## MnFePtCo (No. 44), -3.6% uniaxial strain parallel to [100]
HSE12s results
remark: doubtful: it relaxed to a cell whose proportions differ from the given one's by over 8%
average volume per atom: 14.6 Å³/atom

## Pt4NiCu5 (No. 123), under biaxial strain of +2% in the (001) plane
DFT-PBEsol results
power reflection coefficient at 589 nm: 60.96 %
index of refraction at 589 nm: 2.404
index of refraction at 193 nm: 1.483
extinction coefficient κ (λ = 193 nm): 1.566

## Sr3V2O8 (strontium orthovanadate) (No. 166), under biaxial strain of +1.5% in the (0001) plane
DFT-HSE06 results
theoretical min. direct gap: 5.531 eV
elastic strain energy: 2.251 meV per atom
average in-plane stress (tensile positive): 1.873 GPa
lab value: unstrained Sr3V2O8 (rhombohedral, R-3m): optical gap = 3.85 eV (fundamental absorption boundary, optical absorption)

## TaV2C2 (No. 166), under biaxial strain of +1.6% in the (11-20) plane
BEEF-vdW results
density of states within about 0.2 eV of the Fermi energy: 0.575 states/eV per atom

## CaLaGaSn (No. 38)
vdW-DF3-opt1 results
enthalpy of formation: -0.70 eV/atom

## Cd2Hg3Te5 (No. 119)
revTPSS results
average volume per atom: 35.5 Å³/atom

## ScHfTaO6 (No. 163), (0001) biaxial strain, ε∥ = -2.25%, ε⊥ = 0
DFT-PBEsol results
elastic strain energy: 21.40 meV per atom
average in-plane stress (tensile positive): -12.98 GPa

## Pd3S (No. 63), under uniaxial strain of +3% in the [100] direction, other dimensions fixed
DFT-HSE06 results
density of states within about 0.2 eV of the Fermi energy: 0.204 states/eV per atom
elastic strain energy: 8.659 meV per atom
uniaxial stress (tension positive): 5.693 GPa